DFT results

We ran r2SCAN-D4//ωB97X-D3(BJ) on gaseous TiF3(NH3)⁻ (singlet, in loosely held pieces, anion of: amminetrifluorotitanium) (remark: a ground state's spin is unsure) and found that its electronic energy difference (triplet minus singlet) is 0.05 eV.